Computed values

Within DD-r²SCANH, Ca3Tl3SeS2Cl3 (Cm) (-1% uniaxial strain along [100]) is found to have a theoretical band gap of 3.95 eV.
Within DD-r²SCANH, rhombohedral MgHgO2 (R-3m, #166) (at 12 GPa) is found to have a theoretical band gap of 3.38 eV.
NaLuRuH6 (F-43m) (+4.5% shear strain between [110] and [001]) was studied in GGA-PBEsol, where its theoretical band gap equals 2.52 eV.
PtSe2O8 (C2/m) was studied in HSE06+D3, where its theoretical band gap equals 3.69 eV.
monoclinic FrAu2CuTe2 (C2/m, #12) was studied in HISS, where its theoretical band gap equals 1.79 eV.
Within HSE06+D3(BJ), trigonal NbBrCl (P3m1, #156) (on the lattice of VBrCl) (remark: doubtful: a missing or small moment may come from starting with too little spin, or none) is found to have a theoretical band gap of 0.00 eV.
Within HSE, rhombohedral Cu2Ni3Sn2 (R-3m, #166) is found to have a theoretical band gap of 0.00 eV.
MgHgSe2 (Cm) was studied in HSE, where its theoretical band gap equals 1.47 eV.
Within AM05, orthorhombic PdNiAuIn (Pmmm, #47) (-3% biaxial strain in the (001) plane) is found to have a theoretical band gap of 0.00 eV.
tetragonal La4Pd2Zn2BC (I4/mmm, #139) was studied in GGA-PBEsol, where its theoretical band gap equals 0.00 eV.
Within TASK, monoclinic Cs2SrMg2S4 (C2/m, #12) (-0.8% biaxial strain in the (001) plane) is found to have a theoretical band gap of 4.85 eV.
Within PBEsol0, tetragonal BaSrCa2Sb2O (I4mm, #107) (-2.4% biaxial strain in the (001) plane) is found to have a theoretical band gap of 1.70 eV.
Within HSE, PbTiO3 (Pm-3m) (on the lattice of PbWO3) is found to have a theoretical band gap of 2.78 eV.
Within HSE, monoclinic CdHgSeTe (Pm, #6) (+1.6% uniaxial strain along [001], other dimensions held) is found to have a theoretical band gap of 0.45 eV.
Within HISS+SOC, trigonal RbHgInF6 (P312, #149) is found to have a theoretical band gap of 5.83 eV.
Within HSE, monoclinic Sr2Sn4Te5S (C2/m, #12) is found to have a theoretical band gap of 0.89 eV.
Within HSE, SrCaHf2N4 (P4mm) (-0.8% biaxial strain in the (001) plane) is found to have a theoretical band gap of 2.74 eV.
Within PBE0+SOC, BaMgS2O8 (R-3) is found to have a theoretical band gap of 8.90 eV.
tetragonal RuCo2NiSi8 (P4/mmm, #123) (+3% biaxial strain in the (001) plane, other dimensions held) was studied in mBEEF, where its theoretical band gap equals 0.00 eV.
orthorhombic In4Sb3Se (Pmm2, #25) was studied in DFT-LDA, where its theoretical band gap equals 0.00 eV.
monoclinic Pb4STe3 (C2/m, #12) (-0.75% uniaxial strain along [010]) was studied in r²SCAN0, where its theoretical band gap equals 1.83 eV.
orthorhombic BaSi6N8O (Imm2, #44) (at 6 GPa) was studied in B3LYP, where its theoretical band gap equals 6.13 eV.
hexagonal Fr6O2IBr (P-6m2, #187) was studied in HISS, where its theoretical band gap equals 2.81 eV.
Within HSEsol+SOC, monoclinic KTiO3 (C2/m, #12) (on the lattice of KHfO3) is found to have a theoretical band gap of 3.15 eV.